Computed values

Task: estimate the r2SCAN meta-GGA result for Ga at the Cu(111)/TaN(0001) coincidence interface with N-terminated WC-type TaN (substituting at the most open Cu lattice site, areal density one solute per 0.66 nm², 4:3 cell matching, rotation angle 30°, TaN in-plane strains of -0.6% and -0.6%) (remark: not checked against measurements; an idealized interface, with no sites tried inside the TaN).
Answer: segregation energy relative to a substitutional site in bulk Cu (negative = favorable segregation) 0.05 eV

Q: What does r2SCAN meta-GGA give for In at the Σ11 (332)[1-10] symmetric tilt grain boundary in fcc Cu (substituting for Cu 3.6 Å from the boundary plane, one solute atom per 1.20 nm²) (remark: this method missed its lab check)?
A: The segregation energy relative to a substitutional site in bulk Cu (negative = favorable segregation) is -0.33 eV.

Task: estimate the r2SCAN meta-GGA result for gallium at the coincidence-lattice interface of copper (111) with the titanium-terminated (111) face of TiN (Γ = 1/0.66 atoms/nm², 4:3 interface supercell, twisted by 30°, TiN lattice strained -2.4% and -2.4%) (remark: not checked against measurements; an idealized interface, with no sites tried inside the TiN).
Answer: E<sub>seg</sub> at the most favorable segregation site, relative to a substitutional site in bulk Cu (negative if bound) -0.31 eV

Q: What does r2SCAN meta-GGA give for Ta at the coincidence interface of Cu(111) with Ta-terminated trigonal Ta2N(0001) (substituting at the Cu site of greatest compression, areal density one solute per 0.72 nm², 13:9 cell matching, rotation angle 13.9°, Ta<sub>2</sub>N in-plane strains of -1.2% and -1.2%) (remark: not checked against measurements; an idealized interface, with no sites tried inside the Ta2N; the solute relaxes over 1 Å off that site)?
A: The segregation energy relative to a substitutional site in bulk Cu (negative = favorable segregation) is -0.27 eV.

Q: What does DFT (PBEsol) give for Sc at the Cu(111)/α-Al<sub>2</sub>O<sub>3</sub>(0001) coincidence interface with Al-terminated α-Al<sub>2</sub>O<sub>3</sub> (Γ = 1/0.72 atoms/nm², 13:4 interface supercell, twisted by 13.9°, Al<sub>2</sub>O<sub>3</sub> lattice strained -4.2% and -4.2%) (remark: not checked against measurements; an idealized interface, with no sites tried inside the Al2O3; the cell's two interfaces act on each other across the thin layer)?
A: The E<sub>seg</sub> at the most favorable segregation site, relative to a substitutional site in bulk Cu (negative if bound) is -2.74 eV.

Task: estimate the RPBE result for Bi at the coincidence interface of Cu(111) with Al-terminated wurtzite AlN(0001) (one solute atom per 0.72 nm², matched at 13:9 surface cells, rotated by 13.9°, AlN strained by -2.2% and -2.2%) (remark: not checked against measurements; an idealized interface, with no sites tried inside the AlN).
Answer: E<sub>seg</sub> at the most favorable segregation site, relative to a substitutional site in bulk Cu (negative if bound) -0.77 eV

Task: estimate the r2SCAN meta-GGA result for Ca at the coincidence interface of Cu(111) with β-Si3N4(0001) (substituting on the most compressed Cu site, one solute atom per 0.50 nm², matched at 9:1 surface cells, rotated by 0°, Si3N4 strained by -0.3% and -0.3%) (remark: not checked against measurements; an idealized interface, with no sites tried inside the Si3N4).
Answer: segregation energy relative to a substitutional site in bulk Cu (negative = favorable segregation) 0.36 eV

Task: estimate the RPBE+D4 result for Zr at the coherent Cu(111)/bilayer h-BN interface (Γ = 1/0.66 atoms/nm², 1:1 interface supercell, twisted by 0°, BN lattice strained 0.7% and 0.7%) (remark: not checked against measurements; an idealized interface, with no sites tried inside the BN).
Answer: E<sub>seg</sub> at the most favorable segregation site, relative to a substitutional site in bulk Cu (negative if bound) -0.85 eV

Q: What does DFT (PBEsol) give for Zn at the coincidence boundary between Cu (111) and Ti (0001) (areal solute density 1/0.66 nm⁻², commensurate 4:3 surface cells, θ = 30°, ε(Ti) = -0.6%, -0.6%) (remark: not checked against measurements; an idealized interface, with no sites tried inside the Ti)?
A: The E<sub>seg</sub> at the most favorable segregation site, relative to a substitutional site in bulk Cu (negative if bound) is -0.02 eV.

Q: What does DFT (PBEsol) give for W at the Cu(111)‖3C-SiC(111) coincidence interface, SiC being Si-terminated (Γ = 1/0.72 atoms/nm², 13:9 interface supercell, twisted by 13.9°, SiC lattice strained -1.4% and -1.4%) (remark: not checked against measurements; an idealized interface, with no sites tried inside the SiC)?
A: The E<sub>seg</sub> at the most favorable segregation site, relative to a substitutional site in bulk Cu (negative if bound) is -1.13 eV.

Task: estimate the r²SCAN+rVV10 result for Sn at the coincidence interface of Cu(111) with two sheets of 2H-MoS2 (solute in place of Cu, 3.1 Å away from the interface plane, areal density one solute per 1.04 nm², 19:12 cell matching, rotation angle 6.6°, MoS<sub>2</sub> in-plane strains of -0.2% and -0.2%) (remark: not checked against measurements; an idealized interface, with no sites tried inside the MoS2).
Answer: segregation energy relative to a substitutional site in bulk Cu (negative = favorable segregation) 0.09 eV

Q: What does r2SCAN meta-GGA give for Re at the coincidence boundary between Cu (111) and Ru (0001) (solute on the most compressed Cu position, 1 solute per 0.72 nm² of interface area, 13:12 surface unit-cell matching, 16.1° relative rotation, Ru strains -2.7% and -2.7%) (remark: not checked against measurements; an idealized interface, with no sites tried inside the Ru)?
A: The segregation energy relative to a substitutional site in bulk Cu (negative = favorable segregation) is -0.08 eV.